With PBEsol, we obtain for PdSeS(100) surface (space group Pca2$_1$) (8.5 Å thick film) a surface formation energy of 0.70 J/m². Calculations on zirconium monosulfide(001) surface (space group P4/nmm) (21.4 Å thick film) with PBEsol (remark: doubtful: it includes the strain energy of another functional's geometry) yield a surface formation energy of 0.50 J/m². With PBEsol, we obtain for NiVTe$_4$(010) surface (space group P2$_1$/m) (3.6 Å thick film) a surface formation energy of 0.44 J/m². With MS2, we obtain for PbZnSSe(11$\bar{2}$0) surface (space group P3m1) (7.9 Å thick film) (remark: doubtful: it includes the strain energy of another functional's geometry) a surface formation energy of 0.15 J/m². Calculations on WIrO$_4$(100) surface (space group P$\bar{4}$2$_1$m) (6.9 Å thick film) with LDA (remark: doubtful: it includes the strain energy of another functional's geometry) yield a surface formation energy of 1.68 J/m². Calculations on IrCo(001) surface (space group C2/m) (17.3 Å thick film) with MACE-MPA-0 (machine-learned potential) yield a surface formation energy of 2.75 J/m². Calculations on MgCd$_2$S$_3$(100) surface (space group Pmn2$_1$) (4.1 Å thick film) with PBEsol yield a surface formation energy of 0.43 J/m². With PBEsol, we obtain for the (100) surface of BiTaTe4 (space group Pmn21) (5.8 Å film) a surface formation energy of 0.40 J/m². With PET-MAD-S 1.6 (machine-learned potential), we obtain for TaNbAsP(100) surface (space group Imm2) (5.0 Å thick film) a surface formation energy of 2.56 J/m². Calculations on the (010) surface of TiMoCo (space group Ima2) (5.8 Å film) with r2SCAN yield a surface formation energy of 2.85 J/m². Calculations on tetragonal zinc difluoride(110) surface (6.8 Å thick film) with TPSS (remark: doubtful: it includes the strain energy of another functional's geometry) yield a surface formation energy of 0.31 J/m². With PBEsol, we obtain for MnCoPdNi(110) surface (space group Pmm2) (6.3 Å thick film) a surface formation energy of 1.98 J/m².